We ran r²SCAN on tetragonal garnet calcium metagermanate and found that its energy of the next band above the CBM at the same k-point, relative to the CBM is 1.78 eV, its minimum energy spacing between the highest and second-highest valence bands near the band edge is 0.00 eV, its effective hole mass m_h* along the direction of smallest mass is 6.20 m_0, its effective hole mass m_h* along the direction of largest mass is 16.14 m_0, its absolute VBM offset between spin channels is 0.00 eV and its VB1–VB2 splitting at the VBM is 0.00 eV.
When Ga2(SeO4)3 in R-3 is calculated with r2SCAN+rVV10, the energy of the next band above the CBM at the same k-point, relative to the CBM is 1.91 eV, the minimum energy spacing between the highest and second-highest valence bands near the band edge is 0.00 eV, the effective hole mass m_h* along the direction of smallest mass is 7.01 m_0, the effective hole mass m_h* along the direction of largest mass is 11.25 m_0, the absolute VBM offset between spin channels is 0.00 eV and the VB1–VB2 splitting at the VBM is 0.02 eV.
We ran r2SCAN+rVV10 on orthorhombic VGaI₂Br in #63 and found that its energy of the next band above the CBM at the same k-point, relative to the CBM is 0.30 eV, its minimum energy spacing between the highest and second-highest valence bands near the band edge is 0.00 eV, its effective hole mass m_h* along the direction of smallest mass is 1.34 m_0, its effective hole mass m_h* along the direction of largest mass is 2.14 m_0, its absolute VBM offset between spin channels is 1.19 eV and its VB1–VB2 splitting at the VBM is 0.16 eV.
We ran r2SCAN+rVV10 on tetragonal HoVO₄ (holmium orthovanadate) in #141 and found that its energy of the next band above the CBM at the same k-point, relative to the CBM is 0.71 eV, its minimum energy spacing between the highest and second-highest valence bands near the band edge is 0.06 eV, its effective hole mass m_h* along the direction of smallest mass is 3.43 m_0, its effective hole mass m_h* along the direction of largest mass is 6.66 m_0, its absolute VBM offset between spin channels is 0.00 eV and its VB1–VB2 splitting at the VBM is 0.37 eV.
We ran r²SCAN on trigonal Ca₂BaO₃ in #164 and found that its energy of the next band above the CBM at the same k-point, relative to the CBM is 2.87 eV, its minimum energy spacing between the highest and second-highest valence bands near the band edge is 0.06 eV, its effective hole mass m_h* along the direction of smallest mass is 1.41 m_0, its effective hole mass m_h* along the direction of largest mass is 1.74 m_0, its absolute VBM offset between spin channels is 0.00 eV and its VB1–VB2 splitting at the VBM is 0.11 eV.
When cubic HgLi₂Cl₄ in #227 is calculated with r2SCAN+rVV10, the energy of the next band above the CBM at the same k-point, relative to the CBM is 0.30 eV, the minimum energy spacing between the highest and second-highest valence bands near the band edge is 0.00 eV, the effective hole mass m_h* along the direction of smallest mass is 1.77 m_0, the effective hole mass m_h* along the direction of largest mass is 1.77 m_0, the absolute VBM offset between spin channels is 0.00 eV and the VB1–VB2 splitting at the VBM is 0.00 eV.
When triclinic Ba₄Mn₄MoO₂₈P₇ in #1 is calculated with r2SCAN+U, the energy of the next band above the CBM at the same k-point, relative to the CBM is 0.53 eV, the smallest splitting between the lowest and next conduction bands near the conduction band minimum is 0.53 eV, the energy separation between the CBM and the opposite-spin conduction band edge is 0.00 eV, the VB1–VB2 splitting at the VBM is 0.51 eV, the minimum energy spacing between the highest and second-highest valence bands near the band edge is 0.50 eV and the absolute VBM offset between spin channels is 0.00 eV.
When CdBrCl in Pnma is calculated with r2SCAN+rVV10, the energy of the next band above the CBM at the same k-point, relative to the CBM is 1.12 eV, the minimum energy spacing between the highest and second-highest valence bands near the band edge is 0.00 eV, the effective hole mass m_h* along the direction of smallest mass is 1.27 m_0, the effective hole mass m_h* along the direction of largest mass is 6.02 m_0, the absolute VBM offset between spin channels is 0.00 eV and the VB1–VB2 splitting at the VBM is 0.06 eV.
When Cs3K(TeO3)2 in P321 is calculated with r2SCAN+rVV10, the energy of the next band above the CBM at the same k-point, relative to the CBM is 1.10 eV, the minimum energy spacing between the highest and second-highest valence bands near the band edge is 0.02 eV, the effective hole mass m_h* along the direction of smallest mass is 1.62 m_0, the effective hole mass m_h* along the direction of largest mass is 4.26 m_0, the absolute VBM offset between spin channels is 0.00 eV and the VB1–VB2 splitting at the VBM is 0.25 eV.
We ran r2SCAN+rVV10 on trigonal InGeAsO₆ in #150 and found that its energy of the next band above the CBM at the same k-point, relative to the CBM is 2.71 eV, its minimum energy spacing between the highest and second-highest valence bands near the band edge is 0.00 eV, its effective hole mass m_h* along the direction of smallest mass is 4.98 m_0, its effective hole mass m_h* along the direction of largest mass is 7.07 m_0, its absolute VBM offset between spin channels is 0.00 eV and its VB1–VB2 splitting at the VBM is 0.18 eV.
We ran r2SCAN+rVV10 on triclinic ordered K₀.₅Na₀.₅Ag₂VO₄ in #2 and found that its energy of the next band above the CBM at the same k-point, relative to the CBM is 0.90 eV, its minimum energy spacing between the highest and second-highest valence bands near the band edge is 0.50 eV, its effective hole mass m_h* along the direction of smallest mass is 0.96 m_0, its effective hole mass m_h* along the direction of largest mass is 3.20 m_0, its absolute VBM offset between spin channels is 0.00 eV and its VB1–VB2 splitting at the VBM is 0.73 eV.